First-principles data

We ran B3LYP-D4/C-PCM on the second transition state in the aqueous cleavage of the Sn-O bond of Sn(OH)3-OSi(OH)3 (a cluster model of a silicate of Sn) by F⁻ (3 further explicit waters, etchant at 1 mol/L, a path on which the metal first binds the new group; at this point: 2 H transfers) and found that its Sn-O distance (bond to the leaving group) is 2.216 Å and its magnitude of the imaginary frequency is 676 cm-1.
We ran ωB97X-D3(BJ) on the transition state of the gas-phase abstraction reaction between PtCl₂(CO)₂ and SiCl₃ to give PtCl(CO)₂ and SiCl₄ (doublet PES) and found that its Pt-Cl distance (breaking bond) is 2.50 Å, its Pt-Cl Mayer bond order (breaking bond) is 0.49, its Si-Cl distance (forming bond) is 2.46 Å and its Si-Cl Mayer bond order (forming bond) is 0.53.
We ran r2SCAN+rVV10 on tetragonal-phase HfO₂ with space group P42/nmc (epitaxially strained to the (111) plane of the polar phase at -3% biaxial strain, in its own lowest-energy orientation) (remark: the tetragonal cell is distorted, and is tetragonal only on average) and found that its volume per cation site is 34.62 Å³ and its mean in-plane stress (positive if tensile) is 3.7 GPa.
We ran scalar-relativistic r2SCAN on an isolated pair of neutral Na and Sb atoms (lowest electronic state found, positive if the Sb end is positive) and found that its dipole moment (0.5 Å apart) is 2.12 D, its dipole moment (0.6 Å apart) is 2.01 D, its dipole moment (0.7 Å apart) is -0.33 D, its dipole moment (0.8 Å apart) is -4.59 D, its dipole moment (0.9 Å apart) is -3.47 D and its dipole moment (1 Å apart) is -3.65 D.
We ran r2SCAN meta-GGA on an O atom (bonded to 4 In; 3.75 Å from the defect) at an O vacancy holding one H (charge -1; as H on metal; the missing O was bonded to 3 In; nearest metals In at 1.8 Å, In at 2.0 Å, In at 2.5 Å, Zn at 2.6 Å and In at 3.6 Å) in amorphous phase of In-Ga-Zn-O with 3:1:1 cation stoichiometry (remark: not checked against measurements; a learned potential made the glass; metals trap two of the electrons, and in HSE06 such forms are almost never as stable as charge +1; without the cell's charged background, about 0.2 eV higher per unit of positive charge; with the core hole its sign may differ) and found that its initial-state O 1s binding-energy shift (relative to its element's mean in the defect-free film) is -0.22 eV and its initial-state O 1s binding-energy shift (relative to the same atom without the defect) is -0.22 eV.
When the gas-phase reaction HfCpCl3 + C6H5OH → Hf(OC6H5)CpCl2 + HCl (second reactant: a molecular model of a phenolic hydroxyl; surface modeled: an oxidised carbon mask, or a resist) is calculated with ωB97M-V//ωB97X-D3(BJ) (remark: not checked against measurements), the reaction enthalpy at 298 K is 7.9 kJ/mol, the Gibbs energy of reaction at 100 °C and 1 bar is 23.8 kJ/mol, the Gibbs energy of reaction at 200 °C and 1 bar is 29.0 kJ/mol, the Gibbs energy of reaction at 300 °C and 1 bar is 34.3 kJ/mol and the Gibbs energy of reaction at 400 °C and 1 bar is 39.6 kJ/mol.
When the gas-phase dissociative electron attachment e⁻ + GaMe2(NSi2H6) → GaMe2 + NSi2H6⁻ is calculated with CCSD(T)//ωB97X-D3(BJ) (remark: not checked against measurements), the thermochemical threshold energy at 0 K is 1.43 eV.
When the aqueous oxidation of the Si-Si bond of Si(SiH3)(OH)2-SiH3 (a cluster model of silicon) by H2O2 with HCl (3 further explicit waters, etchant at 1 mol/L, its parts already together, multistep oxidation) is calculated with ωB97M-V/SMD//B3LYP-D4 (remark: this method missed its lab check), the gas-phase electronic part of the Gibbs energy barrier at 25 °C is 41.8 kJ/mol, the continuum solvation part of the Gibbs energy barrier at 25 °C is -6.8 kJ/mol, the zero-point part of the Gibbs energy barrier at 25 °C is 0.0 kJ/mol, the thermal enthalpy part of the Gibbs energy barrier at 25 °C is -0.8 kJ/mol and the entropic (-TΔS) part of the Gibbs energy barrier at 25 °C is 54.9 kJ/mol.
We ran r2SCAN with a full core hole on an O atom (neighbours Zn at 1.94 Å (which has 4 O), Zn at 1.95 Å (4 O), In at 2.11 Å (5 O), Zn at 2.33 Å (5 O)) in InGaZnO₄ (amorphous) (defect-free quenched configuration #1, spectral broadening 1 eV, measured ZnO peak used as the energy calibration standard) (remark: such values missed their lab check; a learned potential made the glass) and found that its onset of the O K-edge absorption (where the cross-section reaches 0.25 Mb) is 531.86 eV, its centroid of the O K-edge absorption (over 528 to 548 eV) is 538.27 eV, its peak energy of the O K-edge absorption (1st of 2 peaks) is 535.0 eV and its peak energy of the O K-edge absorption (2nd of 2 peaks) is 542.8 eV.
We ran TASK on a missing O atom near the SiO₂-on-Si₃N₄ interface (within a-SiO₂, 0.4 Å beyond interface 1, first shell of 2 Si) (remark: one site in one model; one charge is only metastable; the same calculation in HSE06 missed its lab check) and found that its transition level above valence band of amorphous Si3N4 (+1/0) is -0.89 eV.
We ran r2SCAN meta-GGA on wurtzite Ga0.75Sc0.25N with Lu on 16.7% of the cation sites (stress-free, one quasi-random Ga28Sc12Lu8N48 cell, single domain) (remark: not checked against measurements) and found that its piezoelectric constant e33 is 2.16 C/m², its piezoelectric constant e31 is -0.56 C/m², its piezoelectric constant e15 is -0.22 C/m² and its piezoelectric constant e31,f of a clamped film is -1.96 C/m².
When a surface N atom (bonded to H and Si, and to Hf of the adsorbate; donating an H bond to N; 0.1 Å above the adsorbate-free surface's top heavy atom) beside the adsorbed product of the step N-H* + HfCp(NMe2)3 → N-Hf(C5H5)(NMe2)2* + HNMe2 on β-Si₃N₄(0001) slab terminated by 6.0 NH₂ and 6.0 NH per square nanometer of surface (at a coverage of 0.67/nm²) is calculated with HSE06 ΔSCF on r2SCAN+rVV10 geometries (remark: its lab check passed, but had no case like this; the product may have lower forms), the core-level N 1s binding energy (from the vacuum level of the adsorbate-free surface, calibrated to one measured line) is 400.61 eV and the core-level N 1s binding-energy shift (relative to the substrate's own line) is 0.17 eV.